Simulation summary

Crystal; Symmetry; System; Theory; Remark; Energy of formation [eV/atom]
CuCdGe2P3As; P1; -; WC; doubtful: it includes the strain energy of another functional's geometry; -0.03
RhSr2CdO5; Immm; -; r2SCAN meta-GGA; -; -1.81
NbV2CrN4; Cmmm; -; GGA-PBEsol; -; -0.96
Co4Si; I4/m; spins ferromagnetic; r2SCAN meta-GGA; -; -0.13